First-principles data

Q: What does ωB97X-D3(BJ) give for the transition structure for formation of Ti(CH3)3I and Al(CH3)2I via gas-phase ligand exchange of Ti(CH3)2I2 with Al(CH3)3 (on the singlet potential energy surface)?
A: The Al-I distance (forming bond) is 2.68 Å and the Al-I Mayer bond order (forming bond) is 0.66.